First-principles data

Co (space group Fm-3m), (111) surface, 8.1 Å film by LDA → total magnetic moment per atom 1.7 μB per atom
Heusler Ni$_2$MnIn(110) surface, 6.3 Å thick by GGA-PBEsol → total magnetic moment per atom 1.1 μB per atom
iron diantimonide(001) surface (space group No. 58), 8.3 Å thick by GGA-PBEsol → total magnetic moment per atom 0.5 μB per atom
PtFe, (110) film, about 8 Å thick, with Ru for the outermost Fe by r²SCAN → total magnetic moment per atom 1.4 μB per atom
manganese disulfide (space group No. 205) by WC → total magnetic moment per atom 0.3 μB per atom
full-Heusler MnCo$_2$Si(110) surface, 7.9 Å thick by GGA-PBEsol → total magnetic moment per atom 1.1 μB per atom
iron, slab model of the (001) surface, thickness of about 10 Å, with substitution of the outermost Fe by Co by GGA-PBE → total magnetic moment per atom 2.3 μB per atom
CoPd (space group No. 123) by PW91 → total magnetic moment per atom 1.1 μB per atom; vs measured: CoPd (phase not stated): saturation moment per atom = 1.16 μB
Mn$_2$Fe$_3$, slab model of the (001) surface, parent-cubic {310} orientation, thickness of about 13 Å, with replacement of the outermost manganese by palladium by GGA-PBEsol → total magnetic moment per atom 1.7 μB per atom
inverse Heusler Fe$_2$NiSi(110) surface, 5.9 Å thick by GGA-PBEsol → total magnetic moment per atom 1.2 μB per atom
Li$_6$MnCl$_8$ (space group No. 225) by RPBE → total magnetic moment per atom 0.3 μB per atom
BaMn2P2 (space group I4/mmm), (101) surface, 7.2 Å film by GGA-PBEsol → total magnetic moment per atom 0.8 μB per atom